DFT results

ScNi2Si2 in I4/mmm
functional: r2SCAN + Boltzmann transport
remark: this method missed its lab check
phonon-limited resistivity at 373 K (along a): 27.0 μΩ cm
phonon-limited resistivity at 373 K (along c): 14.1 μΩ cm
phonon-limited resistivity at 373 K (averaged over directions): 20.7 μΩ cm

SiO₂(101) (α-cristobalite, 4.9 Si-H/nm²), reaction Si-H* + MoOCl4 → Si-Cl* + MoHOCl3, 1.63 nm² surface unit cell, gas-phase pressure of 10 Pa
functional: transition-state theory on r2SCAN+rVV10
remark: this method missed its lab check on sticking probabilities
Arrhenius activation energy of the reaction from the adsorbed state (250 °C): 1.09 eV
log10 of the prefactor of the reaction from the adsorbed state in s⁻¹ (250 °C): 12.2
log10 of the rate constant of the reaction from the adsorbed state in s⁻¹ (250 °C): 1.6
log10 of the reverse rate constant in s⁻¹ (250 °C): -0.7
log10 of the reaction probability per collision (250 °C): -11.3

zincblende indium phosphide, V_In, net charge -3 per defect, number density 1 x 10^20/cm^3, scattering by free charge carriers excluded
functional: HSE06 (partly with r2SCAN force constants) + T-matrix and Boltzmann transport
remark: the same calculation in r2SCAN missed its lab check on dopants that give free carriers; the defect's scattering is probably a little low; the change in the bonds probably reaches beyond the atoms calculated; from a small supercell, whose images affect the defect strongly; a lower structure may have been missed; this charge state may not be the stable one
lattice thermal conductivity at 200 K: 21.9 W/(m K)
lattice thermal conductivity at 400 K: 13.7 W/(m K)
lattice thermal conductivity at 600 K: 10.3 W/(m K)

gaseous SbH2(vinyl)⁻, doublet, anion of: dihydrido(vinyl)antimony
functional: ωB97X-D3(BJ)
remark: the ion is at best metastable
highest Hirshfeld spin population on one lone H on the central Sb: 0.16
Hirshfeld spin population on the vinyl ligand: 0.12

2H-aluminum nitride, Sn(Al), q = -1
functional: GGA-PBEsol
on-site force constant of Sn (softest direction): 14.0 eV/Å²
on-site force constant of Sn (intermediate direction): 14.0 eV/Å²
on-site force constant of Sn (stiffest direction): 14.2 eV/Å²

a free-standing (11-20) film of 10 cation layers cut from wurtzite (P63mc) ZnO, with 2 H2O taken up on each face per 29 Å² cell
functional: one-shot HSE06 on r2SCAN+rVV10 orbitals and geometries
remark: this method missed its lab check; sensitive to the arrangement of H; the k-mesh can miss a band edge
ionisation energy (from the bulk band edge, face with the higher vacuum level): 6.76 eV
ionisation energy (from the bulk band edge, face with the lower vacuum level): 6.73 eV

an O vacancy near the interface of amorphous Al2O3 on amorphous InGaZn4O7, 5.2 Å into the amorphous Al2O3 from interface 1, at a site bonded to 3 Al
functional: r2SCAN meta-GGA
remark: one site in one model; one charge is only metastable; a nearby site is lower; a lower state of another sort isn't counted; includes a wider rearrangement of the stack; not converged with the cell's size; a lower structure may be missing; the same calculation in HSE06 missed its lab check
transition level above valence band of amorphous InGaZn4O7 (+2/0): 3.00 eV

m-ZrO₂ (space group P21/c) with substitutional La at 12.5% and Si at 6.25% of cation sites plus charge-compensating vacancies at 3.12% of O sites, fully relaxed, single Zr₂₆La₄Si₂O₆₂ SQS
functional: r2SCAN+rVV10
remark: not checked against measurements; the polar phase is strongly distorted
energy relative to the polar Pca21 phase: 19.8 meV per formula unit

amorphous 4:2:3 indium-gallium-zinc oxide, In atom (bonded to 6 O; 2.77 Å from the defect) at interstitial H (charge +1; as a hydroxyl; nearest metals In at 2.7 Å, Ga at 2.7 Å, In at 2.8 Å, In at 2.8 Å and Ga at 3.2 Å)
functional: HSE06 on r2SCAN geometries
remark: such values missed their lab check, which had only other elements; a learned potential made the glass
quadrupole coupling C_Q of ¹¹⁵In: -217 MHz

clean (101) surface of anatase TiO₂ with 2.6 O nm⁻² exchanged for Br at a ratio of 2 Br per O, 1.16 nm² supercell
functional: HSE06//r2SCAN+rVV10
shift of the vacuum level from the unmodified surface (against the potential deep in the slab): 0.97 eV

protolytic elimination of HF from RuF₅ + N₂H₄ to form Ru(NH₂NH)F₄ in the gas phase
functional: ωB97X-D3(BJ)
H-F distance (new bond in the second product): 0.93 Å
H-F Mayer bond order (new bond in the second product): 0.97

reaction of HF with Si(OSiH₃)₂F–OSiH₃ (model compound for SiO₂) that cleaves the Si–O linkage in aqueous solution, 1 M etchant, 3 more waters treated explicitly, associative channel
functional: ωB97M-V/C-PCM//B3LYP-D4
remark: this method missed its lab check
Gibbs energy barrier at 25 °C (largest rise from the reactants or any minimum reached first): 52.9 kJ/mol
log10 of the Eyring rate per bond in s⁻¹ (25 °C, 1 mol/L of etchant): 3.5

germanium-doped InAs (F-43m) with a dopant concentration of 5.6×10²⁰ atoms/cm³ (3.12% of the arsenic replaced), periodic doping, neutral charge state, lattice vectors held at pristine r2SCAN+rVV10 values, SOC off
functional: LAK on r2SCAN geometries
remark: not checked against measurements
Fermi level below the valence band edge: 0.159 eV
Fermi level below the conduction band edge: 0.705 eV

CH3O adsorbed on Rh(111) precovered with 3.0 CH2CHCH2 per nm², 1.01 nm² cell
functional: rev-vdW-DF2
shortest bond from adsorbate O to surface Rh: 2.11 Å
C-H bond length within the adsorbate: 1.10 Å
C-O bond length within the adsorbate: 1.42 Å

Ti₂AlN in #194, Hᵢ, another low-energy site, H coordinated by 3 Ti, 3 Al and 1 N, 2.03 Å from the nearest ideal Ti lattice site
functional: r2SCAN meta-GGA
vibrational energy ħω of H in the fixed host (lowest of three modes): 100 meV
vibrational energy ħω of H in the fixed host (middle of three modes): 100 meV
vibrational energy ħω of H in the fixed host (highest of three modes): 140 meV

Ir(C₂H₄)_ad → Ir_ad + C₂H₄_ad on Zn/Ir(111) (9.7 preadsorbed Zn atoms/nm²), supercell area of 1.03 nm²
functional: r2SCAN+rVV10//rev-vdW-DF2
remark: the same calculation in rev-vdW-DF2 missed its lab check on clean surfaces' barriers; the surface itself rearranges; the clean surface was searched harder than the layer; only an estimate, as no saddle converged
energy of the transition state less that on the clean surface, both relative to the gas: -0.21 eV